First-principles data

Ca3Cu2Zn2P4 (P-3m1) by r2SCAN+rVV10 → net magnetic moment μ 0.00 μB per atom
Pm15BiSe8O48 (P1) by r2SCAN (remark: 4f moments left out) → net magnetic moment μ 0.00 μB per atom
B3 ZnO by HSE06+D3 → net magnetic moment μ 0.00 μB per atom; vs measured: ZnO (P63mc): saturation moment per atom 0.0045 μB (298 K, defect-induced magnetism, 480 nm thick film, maximum versus thickness; bulk is diamagnetic, SQUID magnetometry)
La2PoI2 (P-3m1) by vdW-DF3-opt2 → net magnetic moment μ 0.00 μB per atom
CaNi9Si2 (I41/amd) by r2SCAN → net magnetic moment μ 0.00 μB per atom
Sr2Ni9Ga (Cmmm) by r2SCAN → net magnetic moment μ 0.27 μB per atom
CdAl4Sb4S (R3m) by r2SCAN+rVV10 → net magnetic moment μ 0.00 μB per atom
Cs3InO3 (P21/c) by r2SCAN → net magnetic moment μ 0.00 μB per atom
La2NiSn4 (Amm2) by r2SCAN → net magnetic moment μ 0.00 μB per atom
LiLaW2O8 (P-1) by r2SCAN → net magnetic moment μ 0.00 μB per atom
MnCdBi (P4/nmm) by r2SCAN → net magnetic moment μ 0.00 μB per atom
LiYSc2Te4 (I4/mmm) by r2SCAN+rVV10 → net magnetic moment μ 0.00 μB per atom